Simulation summary

According to LAK on r2SCAN geometries, an O atom (bonded to 2 In and 1 Zn; 3.59 Å from the defect) at an O vacancy holding one H (charge +1; as H on metal; the missing O was bonded to 1 In, 1 Ga and 1 Zn; nearest metals In at 1.9 Å, Ga at 2.3 Å, Zn at 2.4 Å, In at 2.8 Å and In at 3.4 Å) in amorphous InGaZnO4 (remark: such values missed their lab check; a learned potential made the glass) has a C_Q (e²qQ/h) of ¹⁷O of 4.55 MHz.